First-principles data

At the LDA level, the (100) surface of In4AlAs2Sb3 (Imm2) (6.6 Å film) shows an electron affinity of 4.61 eV. At the HSE level, a neutral Ge-on-I antisite (next to 1 Ge and 2 Sr) in a sheet of SrGe2I6 (27-atom cell) (remark: doubtful) shows an electron affinity of 4.40 eV. According to GGA-PBEsol, a (010)-oriented FrZnI3 surface (Cmc2_1) (22.1 Å thick film) has an electron affinity of 2.95 eV. According to HSE06@PBE, a sheet of PbZnO2 (P4mm) (1 layer) (remark: doubtful) has an electron affinity of 3.19 eV. According to HSE, a sheet of InSb2S4F has an electron affinity of 3.88 eV. At the r²SCAN+D4 level, a (10-11)-oriented RaSb2O6 surface (P-31m) (11.0 Å thick film) shows an electron affinity of 3.97 eV. At the TASK level, a (11-20)-oriented LiSrP surface (P6_3/mmc) (6.5 Å thick film) shows an electron affinity of 1.11 eV. At the GGA-PBEsol level, a (010)-oriented RbK2Cl3 surface (Immm) (9.5 Å thick film) shows an electron affinity of 1.23 eV. At the r²SCAN level, the (100) surface of Bi2SSe2 (Pnma) (11.5 Å film) shows an electron affinity of 4.26 eV. At the HSE12s level, a 2D slab of ZrSnSe4 (P2_1/m) (1 layer thick) shows an electron affinity of 5.13 eV. According to GGA-PBEsol, the (11-20) surface of Cd2Zn2S3Te (R3m) (4.0 Å film) has an electron affinity of 3.49 eV. According to r²SCAN+D4, a (010)-oriented BeHg4Te5 surface (Cm) (8.9 Å thick film) has an electron affinity of 4.05 eV. According to vdW-DF-C09, the (100) surface of Rb2PdP2 (Cmcm) (13.0 Å film) has an electron affinity of 1.22 eV. According to optB88-vdW, the (11-20) surface of Ga4AlP3As2 (R3m) (7.8 Å film) has an electron affinity of 4.25 eV. At the r²SCAN level, a (110)-oriented Li2CaI4 surface (C2/m) (4.3 Å thick film) shows an electron affinity of 2.38 eV. According to GGA-PBEsol, a (001)-oriented Ba3Si2As4 surface (C2/c) (9.7 Å thick film) has an electron affinity of 3.14 eV. At the r²SCAN level, a (010)-oriented Ag2SnSSe2 surface (Cmc2_1) (7.2 Å thick film) shows an electron affinity of 4.59 eV. According to LDA, a neutral S vacancy defect (site 3 of 5) in a sheet of Sn2PtS5Se (27 atoms per supercell) (remark: doubtful) has an electron affinity of 4.89 eV. According to r²SCAN, a (010)-oriented TiSiO4 surface (Cmmm) (6.3 Å thick film) has an electron affinity of 6.21 eV. At the TM level, a (11-20)-oriented ScAg2InO4 surface (P-3m1) (8.1 Å thick film) shows an electron affinity of 3.97 eV. According to GGA-PBEsol, the (010) surface of MgHg4SeTe4 (Imm2) (9.1 Å film) has an electron affinity of 4.43 eV. At the HSE level, a (010)-oriented Cs2BaSn2S4 surface (C2/m) (4.1 Å thick film) shows an electron affinity of 2.32 eV. According to HSE, a (010)-oriented β-SrHN surface (7.8 Å thick film) has an electron affinity of 1.39 eV. At the HSE level, a 2D slab of GeSb2Te4 (Pbam) (2-layer stack) shows an electron affinity of 3.80 eV.